DFT results

(0001)-oriented hexagonal La₂O₃ with a hydroxylated surface carrying 10.0 OH sites per nm², O atom (bonded to H and C, and to La of the surface; donating an H bond to O) of intact adsorbed MeOH, areal coverage of 0.83 per square nanometer; r2SCAN ΔSCF on r2SCAN+rVV10 geometries (remark: not checked against measurements; one of several forms of this termination; the surface is metastable, as it has a lower form; a bond of the surface opens; a little less sure, as it converged slowly); O 1s core-level shift relative to O bonded to H and C in gas-phase methanol: -2.72 eV; final-state (screening) part of the O 1s shift (relative to O bonded to H and C in gaseous MeOH): -2.09 eV
a-In–Ga–Zn–O with cation ratio In:Ga:Zn = 1:3:6, O atom (of a hydroxyl; neighbours Zn at 2.01 Å (which has 5 O), Ga at 2.06 Å (6 O); H at 0.967 Å; 0.97 Å from the defect) at interstitial H (charge -1; as a hydroxyl; nearest metals Zn at 2.5 Å, Ga at 2.5 Å, Zn at 2.5 Å, Ga at 2.7 Å and Zn at 3.0 Å); LAK ΔSCF on r2SCAN geometries (remark: a learned potential made the glass; metals trap two of the electrons, and in HSE06 such forms are almost never as stable as charge +1; includes a lasting rearrangement of the glass; without the cell's charged background, about 0.2 eV higher per unit of positive charge); O 1s core-level shift (CLS) from the mean O binding energy in the pristine film: 0.78 eV
a-Ga-Zn-O (cation ratio Ga:Zn = 2:1), O atom (neighbours Ga at 1.90 Å (which has 4 O), Ga at 1.90 Å (4 O), Ga at 2.01 Å (5 O), Zn at 2.22 Å (5 O); 2.72 Å from the defect) at an O vacancy (charge +2; the missing O was bonded to 2 Ga and 1 Zn; nearest metals Zn at 2.4 Å, Ga at 2.5 Å, Ga at 2.8 Å, Ga at 2.9 Å and Zn at 3.3 Å); HSE06 ΔSCF on r2SCAN geometries (remark: not checked against measurements; a learned potential made the glass; without the cell's charged background, about 0.2 eV higher per unit of positive charge); O 1s core-level shift (CLS) from the mean O binding energy in the pristine film: 0.61 eV
beta-Ga₂O₃, Ge_Ga–Hᵢ, charge 0, on the Ga site with 4 O at 1.84 to 1.87 Å, atom: O with 3 Ga at 1.85 to 1.95 Å, 2.3 Å from the defect; PBEsol ΔSCF on r2SCAN geometries (remark: such values missed their lab check); O 1s XPS chemical shift vs. the equivalent site in the defect-free crystal: -0.20 eV; O 1s binding energy minus its site-averaged value in the defect-free lattice: -0.42 eV